DFT results

Crystal, Symmetry, System, Method, Remark, Result, experiment
NiAs-type BiNi, -, (21-30) surface plane, "learned potential, on a structure that it relaxed and DFT didn't", -, "adsorption energy of H by a learned potential, which relaxed the structure -0.41 eV; adsorption energy of O by a learned potential, which relaxed the structure 0.90 eV; adsorption energy of H less that of O by a learned potential, which relaxed the structure -1.31 eV", -
BiCe2N2, "I4/mmm, No. 139", (001) surface plane, r2SCAN+rVV10, -, surface energy 1.07 J/m², -
Zr2As3Se, "P4/nmm, No. 129", -, "r2SCAN, with faces that a learned potential relaxed and DFT didn't", -, "formation energy of a 5 nm particle, from slabs that a learned potential relaxed and DFT didn't -0.922 eV per atom", -
"GaAs with 6% GaSb, doped with 10^19.28 cm⁻³ Be, grown at 590 °C with anion share 0.7", -, -, r2SCAN, "in holes, at the solubility limit", log10 of the doping limit per cm³ 20.30, -
NiAcGe2, "Cmcm, No. 63", -, DFT (r2SCAN), -, density 8.64 g/cm³; energy above competing phases -44 meV/atom; cohesive energy 4.71 eV/atom; states at Fermi level 0.46 per eV per atom, -
Rh overlayer on Ru(0001) at a temperature of 160 °C and a pressure of 10000 Pa, -, -, PBE, counted from water less hydrogen, energy of adsorbed O 0.69 eV, -
Ca4PbI4, C2/m, (20-3) surface, rev-vdW-DF2, -, surface energy 0.20 J/m², -
NbFeSb, F-43m, "(110) surface, no spin", r2SCAN+rVV10, -, surface energy 2.39 J/m², -
"hBN with C on B(1,1) N(0,0) N(1,0) and O on N(0,-1) at (+3, +3)% strain", -, -, r2SCAN Berry phase and orbital centroids, -, Stark dipole 0.643 D, -
Ca3AlN3, Pnma, -, hybrid DFT (HSE06), -, computed band gap 3.19 eV, -
AlMgBO4, "Pnma, No. 62", start: r²SCAN, GW (G0W0 from r2SCAN), -, computed band gap 9.94 eV, -
hcp Ag, "P63/mmc, No. 194", -, DFT (r2SCAN), -, energy of formation 0.00 eV per atom, -
ThPo, "Pm-3m, No. 221", -, DFT (PBE), -, density 11.90 g/cm³; cohesive energy 5.10 eV/atom; states at Fermi level 0.51 per eV per atom, -
NiHoTe2, "P-3m1, No. 164", -, DFT (r2SCAN), -, volume 27.2 Å³ per atom, -
AlCu4Er, "Cmmm, No. 65", -, DFT (r2SCAN), -, energy of formation -0.34 eV per atom, -
⅔ H + ⅓ OH on diamond (111) at −2% strain, -, -, DFT (PBEsol), -, grafting energy 0.308 eV per site, -
W3CrO12, "P1, No. 1", non-spin-polarized, r2SCAN+rVV10, -, density 6.74 g/cm³; cohesive energy 6.06 eV/atom, -
LiPN2, "I-42d, No. 122", -, DFT (r2SCAN), -, density 2.95 g/cm³; energy above competing phases -212 meV/atom; cohesive energy 4.60 eV/atom, -
ErHS, "P4/nmm, No. 129", -, DFT (r2SCAN), -, density 7.48 g/cm³, -
HfN/2.4 nm HfO2/0.5 nm SiO2 gate stack whose O layer contains 2 C and 1 N, -, -, PBEsol rigid separation, -, work of separation 8.71 J/m², -
Ir4AcB4, "P42/n, No. 86", interstitial H, DFT (r2SCAN), -, binding energy of one added H atom -0.82 eV; volume that one added H atom takes up 3.3 Å³; change of the cell's net moment with one H atom added 0.00 μB, -
In2Nb2C, "R-3m, No. 166", -, DFT (r2SCAN), -, density 8.00 g/cm³; cohesive energy 5.48 eV/atom; states at Fermi level 0.419 per eV per atom, -
+1.5% strained Pd3In/Rh(111) surface at 170 °C, -, -, PBE, -, lowest exchange energy with the second layer 0.59 eV; M-CO stretch of atop CO 426 cm⁻¹; desorption temperature 406 K; CO coverage 0.50 ML, -
Te2I, "P4/nmm, No. 129", -, r2SCAN+rVV10, -, density 5.67 g/cm³; energy above competing phases 62 meV/atom; cohesive energy 2.16 eV/atom; states at Fermi level 0.26 per eV per atom, "Te2I (orthorhombic, Pnma): density = 5.88 g/cm³"